Calculated properties

Within r²SCAN on HSE06 geometries, an aluminum substitutional on silicon adjacent to a lithium interstitial in low quartz (SiO$_{2}$) (charge +1, spin 1/2, about C1 symmetry, nucleus: Si with 4 O at 1.60 to 1.64 Å, 3.85 Å from the atom with the most spin) (remark: HSE06, which gave the structure, may spread the hole too far) is found to have a ∫(ρ↑ − ρ↓) dV over the atom's Voronoi cell of -0.002 electrons.

A mercury substitutional on silicon in zinc-blende SiGe (an ordered alloy, charge +1, spin 3/2, about Td symmetry, nucleus: Si with 4 Ge at 2.40 Å, 6.8 Å from the atom with the most spin, mean of 12 alike, the higher in isotropic coupling's size of 2 such) was studied in PBEsol on HSE06 geometries (remark: the ground state is unsure; probably depends on the cell's size; sensitive to the k-mesh), where its ∫(ρ↑ − ρ↓) dV over the atom's Voronoi cell equals 0.005 electrons.

Within r²SCAN on HSE06 geometries, a gallium monovacancy adjacent to a hydrogen interstitial in 3C-GaP (charge 0, spin 1, about C3v symmetry, nucleus: P with 4 Ga at 2.36 to 2.38 Å, 3.91 Å from the atom with the most spin, mean of 6 alike) is found to have a ∫(ρ↑ − ρ↓) dV over the atom's Voronoi cell of 0.044 electrons.

Ga on As's site next to Ga on As's site in zinc-blende GaAs (space group F-43m) (charge -1, spin 1/2, about C1 symmetry, nucleus: Ga with 4 Ga at 2.37 to 2.53 Å, part of the defect, 3.59 Å from the atom with the most spin) was studied in r²SCAN on HSE06 geometries (remark: sensitive to the k-mesh), where its ∫(ρ↑ − ρ↓) dV over the atom's Voronoi cell equals 0.009 electrons.

Within PBEsol on HSE06 geometries, a silicon-on-carbon antisite adjacent to a titanium substitutional on silicon in 4H-SiC (space group #186) (4H polytype, charge +3, spin 1/2, on the quasi-cubic site of C and the quasi-cubic site of Si, about Cs symmetry, nucleus: Si with 3 C at 1.87 to 1.91 Å, 2.65 Å from the atom with the most spin, mean of 2 alike) (remark: the ground state is unsure) is found to have a ∫(ρ↑ − ρ↓) dV over the atom's Voronoi cell of 0.104 electrons.

Within DD-PBE0 on HSE06 geometries, substitutional gold adjacent to a manganese interstitial in c-Si (charge 0, spin 2, about Cs symmetry, nucleus: Si with 4 Si at 2.33 to 2.36 Å, 4.83 Å from the atom with the most spin, mean of 2 alike) (remark: sensitive to the k-mesh) is found to have a ∫(ρ↑ − ρ↓) dV over the atom's Voronoi cell of 0.023 electrons.

A calcium substitutional on hafnium adjacent to a tin substitutional on hafnium in monoclinic HfO$_{2}$ (charge -1, spin 1/2, about C1 symmetry, nucleus: O with 1 Sn at 2.00 Å, 1 Hf at 2.09 Å, 1 O at 2.16 Å and 1 Ca at 2.44 Å, with the most spin) was studied in r²SCAN on HSE06 geometries (remark: this charge is never the stable one), where its ∫(ρ↑ − ρ↓) dV over the atom's Voronoi cell equals 0.469 electrons.

Au on Ge's site in rutile GeO2 (space group P42/mnm) (charge 0, spin 1/2, about C2h symmetry, nucleus: Au with 6 O at 1.96 to 2.10 Å, part of the defect and with the most spin) was studied in DD-PBE0 on HSE06 geometries, where its ∫(ρ↑ − ρ↓) dV over the atom's Voronoi cell equals 0.442 electrons.

F on O's site next to La on Hf's site in HfZrO4 (space group Pc) (polar orthorhombic phase, Hf and Zr in alternate (001) planes, charge -1, spin 1/2, on the O site with 1 Hf and 2 Zr at a mean 2.11 Å, about C1 symmetry, nucleus: Hf with 7 O at 2.05 to 2.25 Å, 3.21 Å from the atom with the most spin) was studied in hybrid DFT (HSE06), where its ∫(ρ↑ − ρ↓) dV over the atom's Voronoi cell equals 0.100 electrons, its PAW-sphere p spin population of the atom equals 0.002 electrons and its d contribution to the site's PAW-sphere spin magnetisation equals 0.076 electrons.

An indium-on-phosphorus antisite in zinc-blende InP (space group #216) (charge +3, spin 1/2, about Cs symmetry, nucleus: In with 3 P at 2.49 to 2.56 Å and 1 In at 2.87 Å, 2.87 Å from the atom with the most spin, mean of 2 alike) was studied in DD-PBE0 on HSE06 geometries (remark: this charge is never the stable one), where its ∫(ρ↑ − ρ↓) dV over the atom's Voronoi cell equals 0.138 electrons.

Within PBEsol on HSE06 geometries, a technetium substitutional on indium in cubic In$_{2}$O$_{3}$ (charge +3, spin 1/2, on the In site with 6 O at a mean 2.19 Å, about C2 symmetry, nucleus: In with 5 O at 2.08 to 2.20 Å, 3.48 Å from the atom with the most spin, mean of 2 alike) is found to have a ∫(ρ↑ − ρ↓) dV over the atom's Voronoi cell of 0.001 electrons.

A fluorine substitutional on oxygen adjacent to a hafnium substitutional on yttrium in cubic Y$_{2}$O$_{3}$ (charge -2, spin 1, on the Y site with 6 O at a mean 2.28 Å, about C1 symmetry, nucleus: F with 4 Y at 2.28 to 2.43 Å and 3 O at 2.56 to 2.61 Å, part of the defect, 4.16 Å from the atom with the most spin) was studied in hybrid DFT (HSE06), where its ∫(ρ↑ − ρ↓) dV over the atom's Voronoi cell equals 0.023 electrons and its PAW-sphere p spin population of the atom equals 0.002 electrons.

A molybdenum substitutional on aluminum in wurtzite AlN (charge +2, spin 1/2, about Cs symmetry, nucleus: Mo with 4 N at 1.88 to 1.95 Å, part of the defect and with the most spin) was studied in PBEsol on HSE06 geometries, where its ∫(ρ↑ − ρ↓) dV over the atom's Voronoi cell equals 0.696 electrons.

A silicon-on-nitrogen antisite adjacent to a silicon-on-nitrogen antisite in β-Si$_{3}$N$_{4}$ (space group #176) (charge -1, spin 1/2, on the N site with 3 Si at a mean 1.73 Å and the N site with 3 Si at a mean 1.73 Å, about C1 symmetry, nucleus: Si with 3 N at 1.73 Å and 1 Si at 2.19 Å, 3.81 Å from the atom with the most spin) was studied in hybrid DFT (HSE06) (remark: this charge is never the stable one), where its ∫(ρ↑ − ρ↓) dV over the atom's Voronoi cell equals 0.013 electrons, its s-projected spin magnetization within the atom's PAW sphere equals 0.004 electrons, its PAW-sphere p spin population of the atom equals 0.004 electrons and its d contribution to the site's PAW-sphere spin magnetisation equals 0.001 electrons.

Within DD-PBE0 on HSE06 geometries, a titanium substitutional on lanthanum in hexagonal La$_{2}$O$_{3}$ (space group #164) (charge 0, spin 1/2, about Cs symmetry, nucleus: La with 7 O at 2.34 to 2.77 Å, 3.44 Å from the atom with the most spin) is found to have a ∫(ρ↑ − ρ↓) dV over the atom's Voronoi cell of 0.005 electrons.

A silicon monovacancy in zircon-type HfSiO$_{4}$ (charge +2, spin 2, about Cs symmetry, nucleus: O with 1 Si at 1.63 Å and 2 Hf at 2.13 to 2.32 Å, 2.2 Å from the atom with the most spin) was studied in r²SCAN on HSE06 geometries (remark: a lower, rearranged state exists; the state is in doubt), where its ∫(ρ↑ − ρ↓) dV over the atom's Voronoi cell equals 0.117 electrons.